Simulation summary

RPBE ΔSCF on r²SCAN+rVV10 geometries run on bare, unpassivated (110) RuAl, surface Ru atom (bonded to 6 Al and 4 Ru, and to Cl of the adsorbate; 0.1 Å above the adsorbate-free surface's top heavy atom; one of 4 alike) beside intact adsorbed ZrCl4, adsorbed at a surface density of 1.00 × 10¹⁴ per cm² (remark: its lab check passed, but had no case like this) finished: EB(Ru 3d5/2) − EB(substrate Ru 3d5/2) = -0.08 eV